DFT (r2SCAN) gives the MgCdHgTe3 (010) surface (Cm) (9.2 Å thin film) a calculated smallest direct gap of 1.842 eV.
HISS gives the UBi2O6 (11-20) surface (P-3m1) (7.7 Å thin film) a calculated smallest direct gap of 3.736 eV.
HISS+SOC gives a (10-10) slab of BaO (~8 Å thick, outermost Ba replaced by Ca) a calculated smallest direct gap of 3.525 eV.
HSEsol predicts that a 2D sheet of Al3B5N5P3 (Cm) (1-layer) has a calculated smallest direct gap of 2.933 eV and a hole mass (harmonic mean over directions) of 0.307 m_e.